Calculated properties

Compound  Method  Result
Al-doped 4H-SiC (10^19.7 cm⁻³) grown at 1750 °C with an anion share of 0.8  VASP (PBEsol)  base-10 logarithm of the hole concentration per cm³ 18.98; log10(compensating charge concentration [cm^-3]) 14.89; supersaturation in energy terms -0.464 eV
Cd-doped GaSe (10^17.6 cm⁻³) grown at 750 °C with an anion share of 0.9  Ours   (r²SCAN)  base-10 logarithm of the hole concentration per cm³ 17.18; log10(compensating charge concentration [cm^-3]) 13.46; log₁₀(solubility/cm⁻³) 17.65; supersaturation in energy terms -0.0184 eV
gallium-doped silicon with a dopant concentration of 10^19.75 cm⁻³, grown at 1200 °C under a hydrogen partial pressure of 10^−4 bar and subsequently annealed at 600 °C  Ours   (r²SCAN)  base-10 logarithm of the hole concentration per cm³ 19.75; acceptor level above the valence band maximum 0.0398 eV; log10(compensating charge concentration [cm^-3]) 12.09; supersaturation in energy terms -0.378 eV
GaAs grown in a hydrogen ambient (10^−1 bar, 550 °C, anion share 0.75) with Be at a doping level of 10^19.25 cm⁻³ and given a post-growth anneal at 550 °C  VASP (PBEsol with hybrid band edges)  base-10 logarithm of the hole concentration per cm³ 19.25; acceptor level above the valence band maximum 0.0202 eV; supersaturation in energy terms -0.122 eV
GaP, doped with 10^17 cm⁻³ Be, grown at 700 °C with anion share 0.3  VASP (PBEsol with hybrid band edges)  base-10 logarithm of the hole concentration per cm³ 16.98; log₁₀(solubility/cm⁻³) 19.53; supersaturation in energy terms -0.700 eV
Be-doped BP (10^16.3 cm⁻³) grown at 900 °C with an anion share of 0.5  VASP (PBEsol with hybrid band edges)  base-10 logarithm of the hole concentration per cm³ 16.28; log₁₀(solubility/cm⁻³) 18.31; supersaturation in energy terms -0.760 eV
Zn-doped GaAs (10^20 cm⁻³) grown at 500 °C with an anion share of 0.6  VASP (PBEsol with hybrid band edges)  base-10 logarithm of the hole concentration per cm³ 19.73; acceptor level above the valence band maximum 0.0223 eV; log10(compensating charge concentration [cm^-3]) 19.23; supersaturation in energy terms 0.151 eV
Nb-doped WSe2 (10^20.7 cm⁻³) grown at 1100 °C with an anion share of 0.6  VASP (PBEsol with hybrid band edges)  base-10 logarithm of the hole concentration per cm³ 20.70; acceptor level above the valence band maximum 0.139 eV; log₁₀(solubility/cm⁻³) 20.86; supersaturation in energy terms -0.107 eV
Na-doped SnSe (10^19.08 cm⁻³) grown at 700 °C with an anion share of 1  VASP (PBEsol with hybrid band edges)  base-10 logarithm of the hole concentration per cm³ 19.78; log₁₀(solubility/cm⁻³) 20.44; supersaturation in energy terms -0.440 eV
ZnTe grown in a hydrogen ambient (10^−1 bar, 1000 °C, anion share 0.2) with As at a doping level of 10^20.15 cm⁻³ and given a post-growth anneal at 450 °C  Ours   (r²SCAN)  base-10 logarithm of the hole concentration per cm³ 20.15; log₁₀(solubility/cm⁻³) 20.50; supersaturation in energy terms -0.220 eV
WS2, doped with 10^19.8 cm⁻³ Nb, grown at 1100 °C with anion share 0.76  HSE06 defect energies with mass action  base-10 logarithm of the hole concentration per cm³ 18.73; log₁₀(solubility/cm⁻³) 20.63; supersaturation in energy terms -0.671 eV
Zn-doped GaSb (10^19.27 cm⁻³) grown at 400 °C with an anion share of 0.65  VASP (PBEsol with hybrid band edges)  base-10 logarithm of the hole concentration per cm³ 19.27; log10(compensating charge concentration [cm^-3]) 13.66; log₁₀(solubility/cm⁻³) 20.04; supersaturation in energy terms -0.276 eV